Calculated properties

r2SCAN gives an O atom (bonded to 2 In and 1 Ga; 2.90 Å from the defect) at interstitial H (charge -1; as H on metal; nearest metals In at 1.7 Å, Ga at 2.5 Å, Ga at 2.6 Å, Ga at 3.3 Å and Ga at 3.3 Å) in amorphous mixed oxide of indium, gallium and zinc in the atomic proportions 2:2:1 (remark: not checked against measurements; a learned potential made the glass; the structure isn't a minimum in HSE06; usually not the lowest form at this charge; without the cell's charged background, about 0.2 eV higher per unit of positive charge; with the core hole its sign may differ) an O 1s binding energy shift without final-state effects, relative to the O average in the defect-free film of -0.26 eV and an initial-state O 1s core-level binding energy shift relative to the same atom in the defect-free structure of -0.26 eV.
PBEsol on HSE06 geometries gives an O vacancy with added N (charge +2; spin moment 1 μB; 2.5 Å into the amorphous Al2O3 from the interface; nearest its centre are N at 0.0 Å, O at 1.3 Å and Al at 1.9 Å) in a stack of amorphous Al2O3 on an amorphous InGaZnO4 substrate (remark: atoms' shifts narrowly missed their lab check; one small model of the interface; includes a wider rearrangement of the stack; atoms move off their sites) a change in initial-state Al 2p binding energy caused by the defect at one atom 3.3 Å from its centre of 0.75 eV, a change in initial-state Al 2p binding energy caused by the defect at one atom 3.5 Å from its centre of 0.41 eV and a change in initial-state O 1s binding energy caused by the defect at one atom 3.6 Å from its centre of 0.11 eV.
r2SCAN+rVV10 predicts that a ferroelectric Pca2_1 Hf0.5Zr0.5O2(001) film sandwiched between Mo(110) electrodes under short-circuit conditions (sharp-interface monodomain model, 8 cation planes, ordered alloy supercell, Mo (bcc, Im-3m) strained to the film's in-plane cell, cubic fluorite reference for P) (remark: the same calculation in HSE06 missed its lab check) has an electron Schottky barrier height with polarization pointing away from the interface of 1.63 eV, an electron Schottky barrier height with polarization pointing toward the interface of 1.41 eV, a Schottky barrier for holes ΦBp (P away from the contact) of 2.98 eV and a depth of the valence-band maximum below the electrode Fermi level (P toward the interface) of 3.20 eV.
HSE06 gives B-site Y in c-BN (remark: not converged with the cell's size) an E_ZPL (electron capture, initial charge +1) of 5.50 eV, a structural relaxation energy after a defect of charge +1 captures an electron of 0.69 eV, an average vibrational quantum for electron capture by a centre of charge +1 of 93 meV, a HR factor S, lower limit (e⁻ capture, charge state +1) of 7.4, a classical electron capture barrier for charge state +1 of 8.35 eV and a PL peak position for radiative electron capture by the +1 charge state of 4.80 eV.
transition-state theory on optB88-vdW//r2SCAN+rVV10 predicts that the reaction MoCl5 → MoCl4* + Cl* at a full inhibitor layer of bis(dimethylamino)dimethylsilane (bound by SiMe2(NMe2)2 → SiC6H17N2* + ½ H2; 1.9 per nm²) on clean (0001) surface of ruthenium (A = 1.57 nm², P = 10 Pa) (remark: not checked against measurements; an unconfirmed saddle; the adsorbed precursor is ionized, so this holds only at about one per cell; the inhibitors move aside, over an unknown barrier; with estimated vibrations) has a log10 of net reaction events per site per second at 250 °C, disregarding competing reactions of 4.1, a log10 of net reaction events per site per second at 400 °C, disregarding competing reactions of 4.1 and a log10 of net reaction events per site per second at 550 °C, disregarding competing reactions of 4.0.
transition-state theory on RPBE//r2SCAN+rVV10 gives the reaction SiHCl3(g) → SiHCl2* + Cl* (dissociative adsorption) at the two atoms of one dimer (bare Ge and bare Ge) on otherwise H-saturated Ge(001)(2×1) (2.56 nm² simulation cell) (remark: r2SCAN+rVV10 missed its lab check on barriers) a log₁₀ of the rate of crossing the barrier from the gas, per free site, in s⁻¹, at p = 1 Torr and T = 300 °C of -5.5, a log₁₀ of the rate of crossing the barrier from the gas, per free site, in s⁻¹, at p = 1 Torr and T = 400 °C of -4.6 and a log₁₀ of the rate of crossing the barrier from the gas, per free site, in s⁻¹, at p = 1 Torr and T = 500 °C of -3.8.
optB88-vdW//r2SCAN+rVV10 predicts that the reaction OH* + EtOH → OEt* + H2O (EtOH = ethanol) on Cu2O(100) with 5.6 bridging OH per nm² (a model of copper's native oxide) (1.43 nm² cell) (remark: not checked against measurements) has an adsorbed-product state energy with respect to the isolated reactants of -0.62 eV, a ΔE, separated reactants → separated products of -0.21 eV and an energy of desorption of the volatile product of 0.42 eV.
r2SCAN gives an O atom (bonded to 2 In and 1 Ga; 3.71 Å from the defect) at an O vacancy holding one H (charge +1; as H on metal; the missing O was bonded to 2 In and 2 Zn; nearest metals In at 2.2 Å, Zn at 2.3 Å, Zn at 3.2 Å, In at 3.3 Å and Ga at 3.5 Å) in low-density a-InGaZnO4 model with ρ = 5.24 g·cm⁻³ (remark: not checked against measurements; a learned potential made the glass; includes a lasting rearrangement of the glass; without the cell's charged background, about 0.2 eV higher per unit of positive charge; with the core hole its sign may differ) an O 1s binding energy shift without final-state effects, relative to the O average in the defect-free film of -0.29 eV and an initial-state O 1s core-level binding energy shift relative to the same atom in the defect-free structure of 0.06 eV.
r2SCAN ΔSCF on r2SCAN+rVV10 geometries predicts that a surface O atom (bonded to Si, and to Hf of the adsorbate; 0.2 Å above the adsorbate-free surface's top heavy atom) beside reacted Hf(NEt2)4 (turned into C16H41HfN4 (with H from the slab, on O)) on α-cristobalite SiO2(101) with 4.9 single silanols per nm² (coverage 0.61 per nm²) (remark: its lab check passed, but had no case like this; other products may be lower) has an O 1s binding energy (referenced to the vacuum level of the adsorbate-free surface, calibrated to one measured line) of 535.45 eV, an O 1s binding energy shift relative to the substrate peak of -2.52 eV, an initial-state O 1s chemical shift referenced to the substrate signal of -1.78 eV and a final-state contribution to the O 1s core-level shift relative to the substrate peak of -0.74 eV.
LDA gives polar orthorhombic (Pca21) HfO2 with Y on 3.12% of the cation sites and F on 1.56% of the anion sites (stress-free, one quasi-random Hf31YO63F cell, uniform polarization reversal with oxygen crossing the cation planes, through Pbcm) (remark: not checked against measurements) a ferroelectric switching energy barrier of 164.0 meV per formula unit, an energy offset of the reversed-polarization state from the starting state, without dopant migration of -0.1 meV per formula unit and a Ps along c (ΔP/2) of 66.5 μC cm⁻².
ωB97M-V//ωB97X-D3(BJ) gives gaseous V(SiH3)Cl3⁺ (rearranged, cation of: trichloro(silyl)vanadium) a spin multiplicity of the ground state of 3.
rev-vdW-DF2//r2SCAN+rVV10 gives the etch step (*Si)2(*SiCl)SiCl + HF(g) → (*Si)2SiClF + *SiHCl (HF breaking the Si-Si dimer bond) on silicon (100) surface in the 2×1 reconstruction with one chlorine atom at each end of every dimer (lateral cell size: 1.18 nm²) (remark: r2SCAN+rVV10 missed its lab check on barriers) an Ea (from the adsorbed state) of 1.57 eV, a ΔETS vs. isolated reactants of 1.43 eV and an Ea,rev of 1.90 eV.
HSE06-D3(BJ)//r2SCAN+rVV10 gives the reaction [C6H6N]* + MoOCl4 → Cl* + [C6H6N]MoOCl3 at a full inhibitor layer of aniline (bound by aniline + OH* → C6H6N* + H2O; 4.5 per nm²) on amorphous Al2O3 with 7.2 OH per nm² (1.11 nm² cell) (remark: not checked against measurements; a higher saddle may lie on the way; from a constrained structure, not a true saddle; its electronic state is in doubt; one patch of a glass that a learned potential made; the constraint may raise the top; the slab has a lower form) a saddle-point energy relative to the isolated reactants of 2.56 eV.
HSE06 (partly with r2SCAN force constants) + T-matrix and Boltzmann transport predicts that B-site La in zincblende BP (space group F-43m, No. 216) (charge state 0, optimized geometry with off-center La) (remark: the same calculation in r2SCAN missed its lab check; from a small supercell, whose images affect the defect strongly; rough, as an atom is too loosely held to be harmonic; the force constants are rough) has a lattice thermal conductivity at room temperature for a defect concentration of 1 × 10¹⁷ cm⁻³ of 529 W m⁻¹ K⁻¹, a κL at room temperature with 1 × 10¹⁸ defects/cm³ of 488 W m⁻¹ K⁻¹, a κ_lat(300 K) at a defect concentration of 1×10¹⁹ cm⁻³ of 320 W m⁻¹ K⁻¹ and a kph (300 K, defect conc. 1e20 cm⁻³) of 99.0 W m⁻¹ K⁻¹.
HSE06 on r2SCAN+rVV10 geometries predicts that wurtzite-type AlN with zinc substituted on 16.7% and silicon on 16.7% of the cation sites ((0001) film, +2% epitaxial strain, one Al32Zn8Si8N48 SQS supercell) (remark: this method missed its lab check) has a calculated band-gap energy (counting any defect levels) of 3.86 eV.
harmonic transition-state theory on optB88-vdW//rev-vdW-DF2 gives the surface reaction AlCl_ad → Al_ad + Cl_ad on the Al termination of Al3Ti(110) (remark: the same calculation in rev-vdW-DF2 missed its lab check on barriers) a log10 of the forward rate coefficient in s⁻¹ at 200 °C of 5.3, a log10 of the forward rate coefficient in s⁻¹ at 300 °C of 6.6, a log10 of the forward rate coefficient in s⁻¹ at 400 °C of 7.5, a common logarithm of the rate constant of the back reaction in s⁻¹ per site, at 300 °C and unit coverages of 9.2 and a log10 of the reaction probability per incident gas molecule at 300 °C of 0.0.